DFT results

optB88-vdW//rev-vdW-DF2 predicts that the CH$_{3}$O adsorbate layer on the mixed Mo–N termination of β-Mo$_{2}$N(001) (supercell area of 1.08 nm²) (remark: not checked against measurements) has an average formation energy per adsorbate at a coverage of 9.3 nm⁻², relative to gas-phase CH$_{4}$, H$_{2}$O and H$_{2}$ of -0.06 eV and an average formation energy per adsorbate at a coverage of 11.1 nm⁻², relative to gas-phase CH$_{4}$, H$_{2}$O and H$_{2}$ of 0.24 eV.

RPBE ΔSCF on r2SCAN+rVV10 geometries predicts that a C atom (bonded to H and 2 C) of intact adsorbed hexafluoroacetylacetone (enol) on (111)-oriented TiN with O on every N site of the next growth layer and H attached to one of every three such O atoms (adsorbed at a surface density of 1.08 × 10¹⁴ per cm²) (remark: not checked against measurements; an idealized termination; a bond of the surface opens) has a core-level C 1s binding-energy shift (relative to C bonded to H and 2 C in gaseous Hhfac, after adding the adsorbate-free surface's work function) of -3.55 eV.